Computed values

| Crystal | Symmetry | Case | Functional | Lattice parameter along the a axis [Å] | c-axis lattice parameter [Å] | Density [g/cm³] | Average nearest-neighbour interatomic distance [Å] | Shortest bond length from Mn to its first coordination sphere [Å] | Longest Mn bond length in the first coordination shell [Å] |
|---|---|---|---|---|---|---|---|---|---|
| In2MnSnTe4 | I-42m | -0.8% biaxial strain in the (001) plane | DFT-PBEsol | 8.208 | 6.853 | 6.572 | 2.897 | 2.710 | 2.710 |